We ran AM05 on Ag substituting for Cu (site 1 of 5) in AuCu5Sn3Bi3 [P3m1] (1 in 15) and found that its density of states within about 0.4 eV of the Fermi energy is 0.394 states/eV per atom. We ran LDA on a neutral Sc vacancy (site 2 of 2) in Sc8GeAs5 [I-4] (28-atom cell) and found that its density of states within about 0.4 eV of the Fermi energy is 0.769 states/eV per atom. When a neutral Fe-on-Ag antisite (site 2 of 2) in FeAg2ZnO4 [P2/m] (32-atom cell) is calculated with r2SCAN+rVV10, the density of states within about 0.4 eV of the Fermi energy is 0.213 states/eV per atom, the DOS spin polarization near EF is 26.21 %, the total spin magnetic moment of the cell is 21.02 Bohr magnetons and the maximum atom-resolved spin moment is 3.518 Bohr magnetons. When Mg substituting for Ag in tetragonal AgCuGa4 [P4/mmm, tetragonal] (1 in 4) is calculated with LDA, the density of states within about 0.4 eV of the Fermi energy is 0.312 states/eV per atom. We ran r²SCAN on Ga4N3P [R3m] and found that its density of states within about 0.4 eV of the Fermi energy is 0.048 states/eV per atom. We ran PBEsol on Mn substituting for Mg in tetragonal MgNiN [P42/mmc, tetragonal] (1 in 8) and found that its density of states within about 0.4 eV of the Fermi energy is 0.581 states/eV per atom, its total spin magnetic moment of the cell is 0.093 Bohr magnetons, its maximum atom-resolved spin moment is 2.346 Bohr magnetons and its DOS spin polarization near EF is -7.10 %. When a neutral vacant Cu site in tetragonal Cu2AsO4 [I41/amd, tetragonal] (28-atom cell) is calculated with r²SCAN, the density of states within about 0.4 eV of the Fermi energy is 0.221 states/eV per atom, the DOS spin polarization near EF is -99.86 %, the total spin magnetic moment of the cell is 5 Bohr magnetons and the maximum atom-resolved spin moment is 0.556 Bohr magnetons. When a neutral vacant Sn site (site 2 of 4) in tetragonal MgLa2Sn9 [P4/mmm, tetragonal] (24-atom cell) is calculated with PBEsol, the density of states within about 0.4 eV of the Fermi energy is 0.547 states/eV per atom.